α-cristobalite SiO2(101) with 4.9 single silanols per nm², band of the umbrella of CH3 bonded to In (2 modes per cell) at the reacting site after the step Hf-O-H* + InMe3 → Hf-O-InMe2* + CH4 (earlier: HfCl4 binds at O-H and loses Cl as HCl, then H2O replaces the grafted group's Cl with OH, releasing HCl (three times)), 1.6 nm² cell
functional: PBEsol
remark: not checked against measurements; noisy force constants; the product may have lower forms; rough, from few k-points
per-cell infrared absorption intensity summed over x and y in the surface plane: 1.3 km/mol